Simulation summary

HSE06 (partly with r2SCAN force constants) + T-matrix and Boltzmann transport run on wurtzite AlN in P6_3mc, Sr_{Al}, charge -1, no free-carrier scattering, 1e20 defects/cm³ (remark: the same calculation in r2SCAN missed its lab check on dopants that give free carriers; the defect's scattering is probably a little low) finished: 300 K lattice thermal conductivity k⊥c = 115 W/m·K, lattice contribution to the thermal conductivity in the c direction at 300 K = 115 W/m·K
HSE06 on r2SCAN geometries (VASP) run on SiC in P63mc, Bi on Si's site at the quadruple Shockley stacking fault (4,4) on (0001), 4H polytype, Zhdanov numbers counted towards the Si face, charge +1 (remark: not checked against measurements; uncertain by about 0.01 eV from the potential step across the fault) finished: segregation energy (on the site nearest the fault plane, negative if bound, from the bulk's hexagonal site, from the side of the polar fault on which the guest's energy is lower) = 0.127 eV
r2SCAN+rVV10 run on vertical stack of GaSe-type monolayer GaTe (top) and polar monolayer α-In2Se3 (bottom), 1×1 on 1×1 cells, the polar layer strained to fit, as the polar layer's dipole switches from away from GaSe-type GaTe to toward it (remark: not checked against measurements) finished: ΔE = 1.42 meV/Å^2, shift of the electrostatic potential in the vacuum above relative to that in the vacuum below = 2.429 V, change in the conduction band offset (GaSe-type GaTe's edge minus the polar layer's) = -1.204 eV, change in the mean electrostatic potential at GaSe-type GaTe's atoms relative to the polar layer's = 1.126 V
r2SCAN+rVV10 run on polar o-phase (Pca21) ZrO2 (011) film with 10 layers of metal ions and vacuum on both sides, polar axis c, bare, faces named by its polarization as cut (remark: not checked against measurements; the film left that phase as it relaxed, and what it became depends on the search) finished: mean bond distance from O to its 3 nearest-neighbor cations at the surface the polarization points toward = 2.16 Å, average Bader charge of O_3c on the P+ surface = -1.32 e
RPBE ΔSCF on r2SCAN+rVV10 geometries run on adsorbate-free W(110), C atom (bonded to H and 2 C, and to 2 W of the surface; C-C 1.46 to 1.47 Å, C-surface W 2.43 to 2.45 Å; one of 2 alike) of intact adsorbed PhSH, coverage 0.88 per nm² (remark: its lab check passed, but had no case like this; at best metastable, as a reacted form is lower) finished: C 1s binding energy (referenced to the Fermi level, calibrated to one measured line) = 284.74 eV
rev-vdW-DF2 run on single Au atom adsorbed on free-standing puckered SnSe monolayer (remark: one charge is never the lowest in HSE06 (negative U); such values missed their lab check) finished: (+1/0) defect level above the top of the valence band = 0.81 eV, donor ionization energy (+1/0) = 0.20 eV, vacuum-aligned ε(+1/0) = -3.72 eV, acceptor ionization energy (0/-1) = 0.24 eV, (0/-1) defect level below the bottom of the conduction band = 0.78 eV, vacuum-aligned ε(0/-1) = -4.30 eV
r2SCAN+rVV10//rev-vdW-DF2 run on reaction AlH(Me-amd)* → Al(Me-amd)* + H* on Ru(0001), Me-amd: N,N'-dimethylacetamidinate (remark: this method puts whole depositions too far uphill) finished: ΔE_rxn (species adsorbed separately) = -0.18 eV
r2SCAN-D4//ωB97X-D3(BJ) run on dissociative attachment process e + TeF6 → F⁻ + TeF5 in the gas phase (remark: not checked against measurements) finished: thermodynamic threshold energy at 0 K = 0.87 eV